amorphous InGaZnO4, In atom (bonded to 6 O at 2.11 to 2.49 Å), defect-free, quenched sample 1 by DFT (r2SCAN) (remark: such values missed their lab check, which had only other elements; a learned potential made the glass; the sign means little, as η is near 1) -> quadrupole coupling C_Q of ¹¹⁵In 158 MHz, field-gradient asymmetry η 0.99